Simulation summary

beta-silicon nitride, B substituting for Si, charge 0, spin 1/2, about Cs symmetry, nucleus: N with 1 B at 1.58 Å and 2 Si at 1.73 Å, 2.64 Å from the atom with the most spin, mean of 2 alike / PBEsol on HSE06 geometries / ¹⁴N isotropic hyperfine coupling constant: 1.44 MHz / ¹⁴N dipolar HFCC A_dip (A∥ = A_iso + 2A_dip): 1.69 MHz / e²Qq/h (¹⁴N): -2.30 MHz / integrated spin magnetization in the atom's Voronoi volume: 0.030 electrons
aluminum nitride (AlN), N-on-Al antisite, charge -3, spin 1/2, about C1 symmetry, nucleus: N with 1 N at 1.34 Å and 2 Al at 1.79 to 1.97 Å, part of the defect and with the most spin / DD-PBE0 on HSE06 geometries / ¹⁴N isotropic hyperfine coupling constant: 22.0 MHz / ¹⁴N dipolar HFCC A_dip (A∥ = A_iso + 2A_dip): 23.5 MHz / e²Qq/h (¹⁴N): -4.46 MHz / integrated spin magnetization in the atom's Voronoi volume: 0.442 electrons
wurtzite GaN in P63mc, N on Ga's site, charge +1, spin 1/2, about C3v symmetry, nucleus: N with 3 Ga at 1.87 Å, 2.5 Å from the atom with the most spin / r2SCAN on HSE06 geometries (remark: in a test radical the isotropic part was over 25% off the all-electron value) / ¹⁴N isotropic hyperfine coupling constant: 35.0 MHz / ¹⁴N dipolar HFCC A_dip (A∥ = A_iso + 2A_dip): 10.6 MHz